Formula  Symmetry  Case  Method  Calculated band gap [eV]  experiment
Pt3In  P6_3/mmc  -  HSEsol+SOC  0.0  Pt3In (Cu3Au type, Pm-3m): band gap 0 eV (a metal, no gap)
NbHfTaC3  Imm2  -  HSE06  0.0  -
GaP (gallium(III) phosphide)  P6_3/mmc  at 2 GPa  HSE06  0.0  GaP (phase not stated) at ambient pressure: band gap 2.3 eV (rounded value)
Ti2NbSi2  P4/mbm  -3% uniaxial strain along [110]  r2SCAN  0.0  -
MoAl  P6_3/mmc  -  PBEsol+DMFT  0.0  -
Cu2PbSe2Te  Imm2  -  LDA  0.0  -
SrIrRh  Imma  -  PBEsol+DMFT  0.0  -
PbZrO3 (lead zirconium oxide)  Ima2  -  GW (G₀W₀@r2SCAN)  2.4  -
HgPb2I4  C2/m  -  PBEsol  1.7  -
L12 Fe3Ga  Pm-3m  -  HSEsol  0.0  -
Mg2Sc6NO  Fm-3m  -  LDA  0.0  -
MgZn4Se3Te2  Cm  -2% biaxial strain in the (001) plane  HSE12s  2.3  -
Ba4PbO5  I4  -  HSE06  3.4  -
Pb2ZnO2Cl2  C2/m  -  M06-SX  3.8  -
ZrRu2Si  Fm-3m  -  r2SCAN  0.4  -
LiInP  P-3m1  -  HSE06  1.0  -